First-principles data

[DD-PBE0 on HSE06 geometries] zincite (zinc oxide), nitrogen on the oxygen site, charge +1, spin 1, about C1 symmetry, nucleus: O with 4 Zn at 1.96 to 1.99 Å, 3.12 Å from the atom with the most spin (remark: this charge is never the stable one): isotropic ¹⁷O hyperfine coupling a = -3.34 MHz, axial ¹⁷O hyperfine coupling b (A∥ = a + 2b) = -3.67 MHz, quadrupole coupling eQVzz/h of ¹⁷O = -0.63 MHz, net spin on the atom (in its Voronoi cell) = 0.038 electrons